DFT results

A (100)-oriented surface of NbAs2 [C2/m] (16.3 Å thick) was studied in PBE (remark: doubtful: it includes the strain energy of another functional's geometry), where its surface energy σ equals 1.4 J/m2.
Within PET-MAD-S 1.6 (machine-learned potential), the (111) surface of cubic BaCl2 [Fm-3m] (17.1 Å film) is found to have a surface energy σ of 0.2 J/m2.
A (010)-oriented surface of Sr2CuO3 [Immm] (7.8 Å thick) was studied in PBE (remark: doubtful: it includes the strain energy of another functional's geometry), where its surface energy σ equals 0.9 J/m2.
A (100)-oriented surface of ferroelectric orthorhombic ZrO2 (5.3 Å thick) was studied in PBEsol (remark: doubtful: the cells may differ in a second way, such as a distortion that only some of them made, so their differences needn't come from the stated change), where its surface energy σ equals 1.3 J/m2. In the lab, ZrO2 (monoclinic, P21/c) shows a mean surface energy of 1.9 J/m² (surface enthalpy, derived from calorimetric data).
The (11-20) surface of LaY2LuO6 [P3m1] (3.7 Å film) was studied in RPBE (remark: doubtful: it includes the strain energy of another functional's geometry), where its surface energy σ equals 0.9 J/m2.
Within PET-MAD-S 1.6+D3(BJ) (machine-learned potential), a (0001)-oriented surface of MoSn2 [P6_222] (7.4 Å thick) is found to have a surface energy σ of 1.5 J/m2.
The (010) surface of Ga4AlAs4Sb [Cm] (4.1 Å film) was studied in PBEsol, where its surface energy σ equals 0.6 J/m2.
The (100) surface of marcasite-type RuTe2 [Pnnm] (5.3 Å film) was studied in PBE, where its surface energy σ equals 1.3 J/m2.
A (11-20)-oriented surface of TaPbS2 [P6_3/mmc] (6.8 Å thick) was studied in PBE, where its surface energy σ equals 1.0 J/m2.
Within PBEsol, a (11-20)-oriented surface of RbGdS2 [R-3m] (4.1 Å thick) is found to have a surface energy σ of 0.5 J/m2.
Within r2SCAN, the (0001) surface of TiGe [P63/mmc] (12.7 Å film) (remark: doubtful: it includes the strain energy of another functional's geometry) is found to have a surface energy σ of 1.3 J/m2.
The (100) surface of TiSiO4 [Pmn21] (5.6 Å film) was studied in MACE-MPA-0 (machine-learned potential) (remark: doubtful: a label or description may not fit the structure that was computed), where its surface energy σ equals 0.6 J/m2.
Within LAK, a (010)-oriented surface of ordered Sn0.5Si0.5O2 [Cmmm] (16.1 Å thick) (remark: doubtful: it includes the strain energy of another functional's geometry) is found to have a surface energy σ of 1.5 J/m2.
Within AM05, a (110)-oriented surface of ordered InTe0.5Se0.5 [P4/mmm] (15.3 Å thick) (remark: doubtful: it includes the strain energy of another functional's geometry) is found to have a surface energy σ of 0.3 J/m2.
The (010) surface of Mg2CdHg2S2Te3 [Cm] (4.4 Å film) was studied in r2SCAN (remark: doubtful: it includes the strain energy of another functional's geometry), where its surface energy σ equals 0.2 J/m2.
A (001)-oriented surface of osbornite (TiN) (12.6 Å thick) was studied in r2SCAN (remark: doubtful: it includes the strain energy of another functional's geometry), where its surface energy σ equals 1.4 J/m2.